Computed values

DFT-PBEsol gives B diffusion along the Σ9 (221)[1-10] symmetric tilt grain boundary in fcc Ir (remark: the same calculation in r2SCAN missed its lab check) an energy of the substitutional B above the most stable state of B there of 1.49 eV and an energy of the interstitial B above the most stable state of B there of 0.00 eV.
DFT-PBEsol predicts that B diffusion along the coincidence interface of Rh(111) with N-terminated wurtzite AlN(000-1) (commensurate 4:3 interface supercell, rotated 30°, AlN strained -0.1%/-0.1%) (remark: the same calculation in r2SCAN missed its lab check; an idealized interface) has an energy of the substitutional B above the most stable state of B there of 0.22 eV and an energy of the interstitial B above the most stable state of B there of 0.00 eV.
RPBE predicts that grain boundary diffusion of B along the Σ5 (210)[001] symmetric tilt grain boundary in fcc Rh (remark: the same calculation in r2SCAN missed its lab check) has an energy of the substitutional B above the most stable state of B there of 1.07 eV and an energy of the interstitial B above the most stable state of B there of 0.00 eV.
DFT-PBEsol gives migration of boron in the plane of the coincidence interface between Cu(111) and the N-terminated (111) face of TiN (commensurate 4:3 interface supercell, rotated 30°, TiN strained -2.4%/-2.4%) (remark: the same calculation in r2SCAN missed its lab check; an idealized interface) an energy of the substitutional B above the most stable state of B there of 0.17 eV and an energy of the interstitial B above the most stable state of B there of 0.00 eV.
DFT-r2SCAN predicts that B diffusion along the (11-23)[1-100] symmetric tilt grain boundary in hcp Ru (remark: this method missed its lab check) has an energy of the substitutional B above the most stable state of B there of 1.30 eV and an energy of the interstitial B above the most stable state of B there of 0.00 eV.